Computed values

With r2SCAN meta-GGA, we obtain for Ca3HfRh4 (space group P4/mmm) a volume per atom of 18.9 Å³/atom. Calculations on Ca3Al2Ge2 (space group Immm) with r2SCAN meta-GGA yield a volume per atom of 24.8 Å³/atom.